DFT results

## Cu2ZnSiTe4 (I-4), temperature: 600, doping: 20
DFT-r2SCAN results
two-signed thermoelectric power at T = 600 K: -3 μV K⁻¹

## ordered BiI0.5Cl0.5 (C2/m), temperature: 600, bands: hse06, doping: 20
Boltzmann transport in two models of scattering (r2SCAN's bands fitted to HSE06's, with spin-orbit coupling) results
two-signed thermoelectric power at T = 600 K: -2 μV K⁻¹

## BiTeI (P3m1), temperature: 600, bands: hse06, doping: 20
Boltzmann transport in two models of scattering (r2SCAN's bands fitted to HSE06's, with spin-orbit coupling) results
two-signed thermoelectric power at T = 600 K: 0 μV K⁻¹

## PbTe (P6_3/mmc), temperature: 600, bands: hse06, doping: 20
Boltzmann transport in two models of scattering (r2SCAN's bands fitted to HSE06's, with spin-orbit coupling) results
two-signed thermoelectric power at T = 600 K: -27 μV K⁻¹

## PdO2 (Pnnm), temperature: 600, doping: 21
DFT-r2SCAN results
two-signed thermoelectric power at T = 600 K: 43 μV K⁻¹